Computed values

Compound; Symmetry; System; Functional; Remark; Result
WMo3Se8; P-6m2; P substituting for Se (site 3 of 4), 12.5% P; r2SCAN+D3(BJ); -; "lattice constant a 3.301 Å; lattice constant c 25.64 Å; ⟨dNN⟩ (dopant site, 3-fold coordination) 2.400 Å; ΔV/V (per-atom volumes) -1.576 %"
KInBr3; P-3; -; r²SCAN; -; "lattice constant a 8.595 Å; lattice constant c 10.87 Å"
AsP5; Cm; -; HSE06+D3; -; "lattice constant a 10.77 Å; unit-cell edge length b 3.323 Å; lattice constant c 8.150 Å; crystallographic density Dx 3.105 g/cm³; mean nearest-neighbour (NN) spacing 2.238 Å; ∠(a, c) of the conventional cell 122.6 °"
Ba2Ru7O18; P-1; Mn-on-Ru substitution (site 3 of 4), 1 in 7; r²SCAN; doubtful; "lattice constant a 6.732 Å; unit-cell edge length b 7.105 Å; lattice constant c 7.471 Å; ⟨dNN⟩ (dopant site, 6-fold coordination) 1.923 Å; ΔV/V (per-atom volumes) -1.379 %"